{"formula": "Heusler AlPd₂Ti(110)", "sg": "Fm3̄m, cubic", "case": "15.3 Å thick", "xc": "r2SCAN+SOC", "E_vac − EF [eV]": 4.31}
{"formula": "Nb-Mn compound Nb₈Mn", "sg": "I4/mmm, tetragonal", "case": "(100) surface plane, 19.3 Å thick", "xc": "optB88-vdW", "E_vac − EF [eV]": 3.37}
{"formula": "Y-Rh-Ga compound Y₂RhGa₃", "case": "(101̄0) surface slab, around 14 Å in thickness, indices relative to the ordered structure's axes", "xc": "mBEEF", "E_vac − EF [eV]": 3.19}
{"formula": "Ag-Zn-Al compound Ag₃Zn₄Al₄", "sg": "P1̄, triclinic", "case": "(100) surface plane, 4.7 Å thick", "xc": "vdW-DF-cx", "E_vac − EF [eV]": 4.07}
{"formula": "Sr2Fe2OSe2F2", "sg": "I4/mmm", "case": "(100) surface, 8.0 Å film", "xc": "PBEsol", "E_vac − EF [eV]": 3.46}
{"formula": "Nb-In compound Nb₂In₅", "case": "(100) surface slab, around 10 Å in thickness", "xc": "HSEsol", "E_vac − EF [eV]": 4.13}
{"formula": "beta-RbCO₂(010)", "case": "5.6 Å thick", "xc": "HSE06", "remark": "doubtful", "E_vac − EF [eV]": 3.70}
{"formula": "La-Nb-Al compound LaNb₂Al₄", "sg": "I4/mmm, tetragonal", "case": "(100) surface plane, 14.0 Å thick", "xc": "HSE03", "E_vac − EF [eV]": 4.27}